{"formula": "AlB2-type hafnium diboride", "sg": "P6/mmm, no. 191", "xc": "r²SCAN+rVV10//rev-vdW-DF2", "remark": "not checked against measurements", "harmonic enthalpy of formation at 298 K [eV/atom]": -1.103}
{"formula": "rhombohedral scandium trichloride (ScCl3)", "sg": "R-3, no. 148", "xc": "rev-vdW-DF2", "remark": "not checked against measurements; has imaginary modes", "harmonic enthalpy of formation at 298 K (from solid Sc and Cl2 gas at 1 bar) [eV/atom]": -2.304}
{"formula": "β-brass (CuZn)", "sg": "Pm-3m, no. 221", "xc": "RPBE//rev-vdW-DF2", "remark": "not checked against measurements; has imaginary modes", "harmonic enthalpy of formation at 298 K [eV/atom]": -0.085}
{"formula": "V4Al23", "sg": "P63/mmc", "xc": "optB88-vdW//rev-vdW-DF2", "harmonic enthalpy of formation at 298 K [eV/atom]": -0.178}